First-principles data

Task: estimate the modified Tersoff (force field) result for hexagonal diamond silicon in P63/mmc (uniaxial strain ∥ [1-100]: +2.4%, transverse dimensions constant).
Answer: lowest optical phonon frequency at Γ (imaginary shown as negative) 184.2 cm^-1